Computed values

RPBE//r²SCAN+rVV10 predicts that the reaction Ge-O-H* + Sn(NMe2)4 → Ge-O-Sn(NMe2)3* + HNMe2 (next cycle's ligand exchange; following O-H* + GeCl4 → O-GeCl3* + HCl and then O-GeCl3* + H2O → O-GeCl2(OH)* + HCl and then O-GeCl2(OH)* + H2O → O-GeCl(OH)2* + HCl and then O-GeCl(OH)2* + H2O → O-Ge(OH)3* + HCl; the grafted Ge is bonded to one O of the surface) on OH-terminated α-cristobalite SiO₂(101) with 4.9 OH nm⁻² as single silanols (in-plane supercell area of 1.63 nm²) (remark: r2SCAN+rVV10 missed its lab check on barriers; a lower path may exist) has a ΔE‡ relative to the adsorbed reactants of 0.47 eV, a transition state energy ETS referenced to the non-interacting reactants of 0.50 eV, a reverse barrier from the adsorbed products of 0.63 eV and an overall barrier height including desorption, max(Ej − Ei) over all states i and later states j of 0.50 eV. r²SCAN+rVV10 predicts that the etch step (*Ge)SiH2Cl + H2O(g) → *GeH + SiH2Cl(OH)(g) (H2O breaking the last Si-Ge back bond) on Ge(111), with one H on each top Ge atom (1.25 nm² cell) (remark: this method missed its lab check on barriers) has a reaction barrier measured from the adsorbed initial state of 1.13 eV, a transition state energy ETS referenced to the free reactants of 0.94 eV, a reverse barrier from the adsorbed products of 1.72 eV and a maximum energy increase from any state to any later state along the reaction path, counting desorption of 1.13 eV.